DFT results

ωB97M-V//ωB97X-D3(BJ) run on gaseous CoCp(CO)(thf), name: carbonyl(cyclopentadienyl)(tetrahydrofuran)cobalt (remark: a ground state's spin is unsure; spin-contaminated) finished: Co 3d character of the orbital vacated on vertical ionization = 45 %, C 2p character of the orbital vacated on vertical ionization = 43 %, rms radius of the orbital vacated by ionization without geometry relaxation = 1.8 Å